Q: What does DFT (r2SCAN) give for decohesion between adjacent (001) planes in PdSi (space group No. 62) (isostructural with MnP, b axis shortest and c longest, split between layers 0.89 Å apart to give two silicon-terminated surfaces)?
A: The decohesion stress at 0.15 Å opening without atomic relaxation is 13.5 GPa, the decohesion stress at 0.3 Å opening without atomic relaxation is 20.6 GPa, the decohesion stress at 0.45 Å opening without atomic relaxation is 23.6 GPa, the decohesion stress at 0.55 Å opening without atomic relaxation is 24.1 GPa, the decohesion stress at 0.6 Å opening without atomic relaxation is 23.9 GPa and the decohesion stress at 0.8 Å opening without atomic relaxation is 22.1 GPa.

Task: estimate the DFT (r2SCAN) result for cleavage through a sheet of Re on Mo sites in the (100) plane of Mo (space group Im-3m) (2.52 Re per nm² or 1 per 4 primitive cells of the plane, neutral cell, cut between atomic planes 1.58 Å apart) (remark: r2SCAN probably overstates the clean faces' magnetism).
Answer: decohesion stress at 0.25 Å opening without atomic relaxation 31.0 GPa, decohesion stress at 0.45 Å opening without atomic relaxation 40.8 GPa, decohesion stress at 0.65 Å opening without atomic relaxation 43.7 GPa, decohesion stress at 0.9 Å opening without atomic relaxation 41.3 GPa, decohesion stress at 1.4 Å opening without atomic relaxation 30.0 GPa and decohesion stress at 2.2 Å opening without atomic relaxation 13.0 GPa

Task: estimate the DFT (r2SCAN) result for decohesion between adjacent (100) planes in ZrSi2 (space group No. 63) (C49-type (c < a < b setting), cleavage splitting one atomic layer between both surfaces, terminations of 1 Zr + 1 Si and 1 Zr + 3 Si per surface cell) (remark: r2SCAN probably overstates the clean faces' magnetism; this cut was chosen for its relaxed work, and a flat one may break fewer bonds).
Answer: decohesion stress at 0.15 Å opening without atomic relaxation 12.7 GPa, decohesion stress at 0.3 Å opening without atomic relaxation 20.5 GPa, decohesion stress at 0.45 Å opening without atomic relaxation 24.5 GPa, decohesion stress at 0.6 Å opening without atomic relaxation 25.6 GPa, decohesion stress at 0.8 Å opening without atomic relaxation 24.4 GPa and decohesion stress at 1.05 Å opening without atomic relaxation 21.1 GPa

Task: estimate the DFT (r2SCAN) result for decohesion between adjacent (110) planes in AlN (space group No. 216) (cleavage across an interplanar gap of 1.54 Å, exposing Al and N atoms on each side).
Answer: decohesion stress at 1.05 Å opening without atomic relaxation 33.0 GPa, decohesion stress at 1.4 Å opening without atomic relaxation 21.7 GPa, decohesion stress at 1.9 Å opening without atomic relaxation 10.5 GPa, decohesion stress at 2.6 Å opening without atomic relaxation 3.64 GPa and decohesion stress at 3.6 Å opening without atomic relaxation 0.83 GPa

Task: estimate the DFT (PBEsol) result for decohesion at a (100) layer of antimony atoms substituting for iron in Fe (space group No. 229) (Γ_Sb = 3.22 nm⁻² (1 per 4 primitive 2D cells), cell charge q = 0, cleaved between atomic planes spaced by 1.39 Å).
Answer: decohesion stress at 0.25 Å opening without atomic relaxation 24.0 GPa, decohesion stress at 0.45 Å opening without atomic relaxation 31.8 GPa, decohesion stress at 0.59 Å opening without atomic relaxation 33.2 GPa, decohesion stress at 0.65 Å opening without atomic relaxation 33.1 GPa, decohesion stress at 0.9 Å opening without atomic relaxation 27.8 GPa and decohesion stress at 1.4 Å opening without atomic relaxation 17.3 GPa

Task: estimate the DFT (r2SCAN) result for cleavage on the (111) plane of CoAl (space group Pm-3m) (cut between atomic planes 0.81 Å apart, with Al outermost on one side and Co on the other) (remark: alternating moments, which are left out, would lower it).
Answer: decohesion stress at 0.45 Å opening without atomic relaxation 38.0 GPa, decohesion stress at 0.6 Å opening without atomic relaxation 39.5 GPa, decohesion stress at 0.8 Å opening without atomic relaxation 37.8 GPa and decohesion stress at 1.05 Å opening without atomic relaxation 32.8 GPa

Q: What does DFT (r2SCAN) give for decohesion at a (10-10) layer of aluminum atoms substituting for tantalum in TaN (space group No. 187) (WC-type structure, 2.95 Al per nm² or 1 per 4 primitive surface cells, neutral cell, cleaved between planes 1.70 Å apart, N-terminated on one side and Ta-terminated on the other) (remark: r2SCAN probably overstates the clean faces' magnetism)?
A: The decohesion stress at 0.25 Å opening without atomic relaxation is 41.3 GPa, the decohesion stress at 0.45 Å opening without atomic relaxation is 49.3 GPa, the decohesion stress at 0.5 Å opening without atomic relaxation is 49.6 GPa, the decohesion stress at 0.65 Å opening without atomic relaxation is 47.3 GPa, the decohesion stress at 0.9 Å opening without atomic relaxation is 35.1 GPa and the decohesion stress at 1.4 Å opening without atomic relaxation is 11.2 GPa.

Q: What does DFT (r2SCAN) give for cleavage through a sheet of Ca on Rh sites in the (111) plane of Rh (space group Fm-3m) (4.0 Ca per nm² or 1 per 4 primitive cells of the plane, neutral cell, cut between atomic planes 2.19 Å apart) (remark: r2SCAN probably overstates the clean faces' magnetism)?
A: The decohesion stress at 2.2 Å opening without atomic relaxation is 4.92 GPa.

Q: What does DFT (r2SCAN) give for decohesion between adjacent (210) planes in SrO (space group No. 225) (cleavage across an interplanar gap of 1.15 Å, exposing Sr and O atoms on each side)?
A: The decohesion stress at 1.4 Å opening without atomic relaxation is 9.10 GPa, the decohesion stress at 1.9 Å opening without atomic relaxation is 5.69 GPa, the decohesion stress at 2.6 Å opening without atomic relaxation is 2.66 GPa and the decohesion stress at 3.6 Å opening without atomic relaxation is 0.78 GPa.

Q: What does DFT (r2SCAN) give for cleavage on the (11-20) plane of MoC (space group P-6m2) (WC-type structure, cut between atomic planes 1.46 Å apart, with Mo and C outermost on both sides)?
A: The decohesion stress at 0.15 Å opening without atomic relaxation is 33.5 GPa, the decohesion stress at 0.3 Å opening without atomic relaxation is 52.1 GPa, the decohesion stress at 0.45 Å opening without atomic relaxation is 60.0 GPa, the decohesion stress at 0.54 Å opening without atomic relaxation is 61.0 GPa, the decohesion stress at 0.6 Å opening without atomic relaxation is 60.5 GPa and the decohesion stress at 0.8 Å opening without atomic relaxation is 54.7 GPa.

Q: What does r2SCAN+rVV10 give for decohesion between adjacent (10-10) planes in ZrS2 (space group No. 164) (1T, interplanar spacing at the cut 1.06 Å, S outermost on both halves)?
A: The decohesion stress at 1.05 Å opening without atomic relaxation is 10.5 GPa, the decohesion stress at 1.4 Å opening without atomic relaxation is 6.92 GPa, the decohesion stress at 1.9 Å opening without atomic relaxation is 3.67 GPa, the decohesion stress at 2.6 Å opening without atomic relaxation is 1.65 GPa and the decohesion stress at 3.6 Å opening without atomic relaxation is 0.60 GPa.

Q: What does DFT (r2SCAN) give for cleavage on the (110) plane of TiSi (space group Pnma) (FeB-type structure, axes b < c < a, cut between atomic planes 0.47 Å apart, with Ti outermost on both sides)?
A: The decohesion stress at 0.15 Å opening without atomic relaxation is 17.2 GPa, the decohesion stress at 0.3 Å opening without atomic relaxation is 26.5 GPa, the decohesion stress at 0.45 Å opening without atomic relaxation is 30.3 GPa, the decohesion stress at 0.52 Å opening without atomic relaxation is 30.6 GPa, the decohesion stress at 0.6 Å opening without atomic relaxation is 30.2 GPa and the decohesion stress at 0.8 Å opening without atomic relaxation is 26.4 GPa.